hydroxylated α-Al2O3(0001), with 15.3 bridging OH per nm², Ta atom (in Br5Ta; bonded to 5 Br, and to O of the surface) of reacted TaBr5 (turned into Br5HOTa (with OH from the slab, with no bond to the surface)), coverage 0.73 per nm² | r2SCAN+rVV10 (remark: other products may be lower) | smallest bond length d(Ta–Br) 2.49 Å | d_max(Ta–Br) 2.56 Å | bond length between adsorbate Ta and surface O 1.95 Å | height z (z = 0 at the top heavy atom of the adsorbate-free surface) 3.0 Å